DFT results

Zr$_3$Pt$_2$Si$_4$ in C2/m, no. 12, -0.75% biaxial strain in the (010) plane
functional: DFT-r2SCAN
DOS within ~0.2 eV of E$_F$: 0.274 states/eV per atom
energy relative to the unstrained structure: 1.487 meV/atom
average in-plane stress (tensile positive): -1.935 GPa